First-principles data

## orthorhombic Mn₆GaSn₂Si₃ (Cmmm)
DFT (PBEsol) results
magnetic moment per atom: 0.76 μB per atom

## rutile vanadium dioxide, under biaxial strain of +0.75% in the (110) plane
DFT (PBEsol) results
magnetic moment per atom: 0.33 μB per atom

## orthorhombic Ca₂EuLa₃Zn₃In₃ (Imm2)
hybrid DFT (HSE06) results
magnetic moment per atom: 0.60 μB per atom

## Co4Cu5 (I4/mmm)
DFT (LDA) results
magnetic moment per atom: 0.67 μB per atom